According to MACE-MPA-0 (machine-learned potential), Nb₄AsP₃ (space group Cm) has an energy of formation of -0.9 eV/atom. At the DFT-PBEsol level, TaNbCN (space group P-6m2) (SL with (m, n) = (2, 2)) shows an energy of formation of -0.8 eV/atom. At the PET-OMAD-S (machine-learned potential) level, NaCl-type caesium bromide shows an energy of formation of -1.9 eV/atom. In experiments on CsBr (CsCl type, Pm-3m), the formation enthalpy is -94.3 kcal/mol, or -2.04 eV/atom (298 K). At the DFT-PBEsol level, NaCl-type silver monochloride shows an energy of formation of -0.4 eV/atom. In the lab, it shows a formation enthalpy of -127.1 kJ/mol, or -0.6587 eV/atom (298 K). At the PBE+D3(BJ) level, a 2D sheet of platinum(IV) selenide shows an energy of formation of -0.2 eV/atom. According to PET-MAD-S 1.6+D3(BJ) (machine-learned potential), common salt has an energy of formation of -2.2 eV/atom. When NaCl (Fm-3m) is measured, the formation enthalpy is -2.131 eV/atom (cubic, 298 K). At the PET-MAD-S 1.6 (machine-learned potential) level, AlGaNP (space group Pm) (SL with (m, n) = (3, 3)) shows an energy of formation of -0.6 eV/atom. According to PET-MAD-S 1.6 (machine-learned potential), Cd₂ZnHgSe₂Te₂ (space group Pc) (SL with (m, n) = (2, 2)) has an energy of formation of -0.6 eV/atom.